DFT results

A Zn atom (bonded to 5 O; 3.04 Å from the defect) at interstitial H (charge -1; as H on metal; nearest metals Ga at 1.6 Å, Zn at 1.7 Å, In at 2.9 Å, Zn at 3.0 Å and Zn at 3.5 Å) in InGaZnO$_4$ (amorphous) was studied in HSE06 on r²SCAN geometries (remark: such values missed their lab check; a learned potential made the glass; usually not the lowest form at this charge; includes a lasting rearrangement of the glass), where its ⁶⁷Zn quadrupole coupling constant (C_Q) equals 20.4 MHz.